First-principles data

At the DFT (PBEsol) level, the point defect S<sub>F</sub> (next to 3 F, 1 Lu, 3 O and 3 Y) in LuYO<sub>2</sub>F<sub>2</sub> (#160) (1 in every 8 substituted) shows a total spin magnetic moment of the cell of 1 μ_B and a maximum atom-resolved spin moment of 0.427 μ_B.
At the DFT (PBE) level, the point defect As<sub>Ge</sub> (site 2 of 3) in SiGe (#164) (1 in every 24 substituted) (remark: doubtful: the moment doesn't fit the electron count, so bands are partly filled on this k-mesh) shows a total spin magnetic moment of the cell of 0.551 μ_B and a maximum atom-resolved spin moment of 0.020 μ_B.
According to LAK, a neutral Li-on-Si antisite in Li2SiO3 (Cmc21) (48-atom cell) has a total spin magnetic moment of the cell of 3 μ_B and a maximum atom-resolved spin moment of 1.019 μ_B.
According to DFT (PBEsol), the point defect Mo<sub>As</sub> in NbAsO<sub>5</sub> (#129) (1 in every 4 substituted) (remark: doubtful: the moment doesn't fit the electron count, so bands are partly filled on this k-mesh) has a total spin magnetic moment of the cell of 0.555 μ_B and a maximum atom-resolved spin moment of 0.215 μ_B.
At the DFT (PBE) level, a neutral Se vacancy (next to 3 Mn and 1 Zn) in MnZnSe2 (R3m) (28-atom cell) (remark: not the ground state) shows a total spin magnetic moment of the cell of 35 μ_B and a maximum atom-resolved spin moment of 4.729 μ_B.
According to DFT (LDA), the point defect Pb<sub>Al</sub> in aluminum vanadium oxide (AlVO<sub>4</sub>) (#119) (1 in every 5 substituted) (remark: doubtful: the moment doesn't fit the electron count, so bands are partly filled on this k-mesh) has a total spin magnetic moment of the cell of 0.886 μ_B and a maximum atom-resolved spin moment of 0.189 μ_B.
According to MS2, the point defect Mn<sub>Cd</sub> in zincblende CdSe (Mn doping level: 25%) has a total spin magnetic moment of the cell of 5 μ_B and a maximum atom-resolved spin moment of 4.233 μ_B.
According to DFT (PBEsol), the neutral point defect Va<sub>Si</sub> in LiNbO3-type MgSiO<sub>3</sub> (40-atom supercell) has a total spin magnetic moment of the cell of 4 μ_B and a maximum atom-resolved spin moment of 0.369 μ_B.
According to DFT (PBEsol), a Mg_Li center in trigonal RbLi₂H₃ (P-3m1, trigonal) (substitution level 1/8) (remark: doubtful) has a total spin magnetic moment of the cell of 0.228 μ_B and a maximum atom-resolved spin moment of 0.074 μ_B.
At the mBJ level, Te substituting for I (next to 6 Na) in KNa3I4 (Pm-3m) (1 in 16) shows a total spin magnetic moment of the cell of 1 μ_B and a maximum atom-resolved spin moment of 0.465 μ_B.
At the DFT (r2SCAN) level, the point defect N<sub>O</sub> (site 1 of 4) in SnSiO<sub>4</sub> (#4) (1 in every 16 substituted) shows a total spin magnetic moment of the cell of 1 μ_B and a maximum atom-resolved spin moment of 0.619 μ_B.
According to PBE+D3, the point defect P<sub>S</sub> in demicheleite-(Cl) (BiSCl) (#62) (1 in every 8 substituted) (remark: doubtful) has a total spin magnetic moment of the cell of 0.000 μ_B and a maximum atom-resolved spin moment of 0.000 μ_B.
According to DFT (PBE), the neutral point defect Va<sub>As</sub> in In<sub>4</sub>AsSb<sub>2</sub>P (#6) (32-atom supercell) (remark: doubtful) has a total spin magnetic moment of the cell of 0.112 μ_B and a maximum atom-resolved spin moment of 0.009 μ_B.
According to r2SCAN+D4, the neutral point defect Va<sub>In</sub> in indium gallium nitride (InGaN<sub>2</sub>) (#160) (28-atom supercell) has a total spin magnetic moment of the cell of 3 μ_B and a maximum atom-resolved spin moment of 0.638 μ_B.
According to DFT (PBEsol), the neutral point defect Va<sub>Ti</sub> in barium titanium oxide (Ba<sub>2</sub>TiO<sub>4</sub>) (#139) (35-atom supercell) has a total spin magnetic moment of the cell of 4 μ_B and a maximum atom-resolved spin moment of 0.482 μ_B.
At the DFT (LDA) level, Sb substituting for S in Pb2SSe (P4/nmm) (1 in 8) (remark: doubtful) shows a total spin magnetic moment of the cell of 0.255 μ_B and a maximum atom-resolved spin moment of 0.043 μ_B.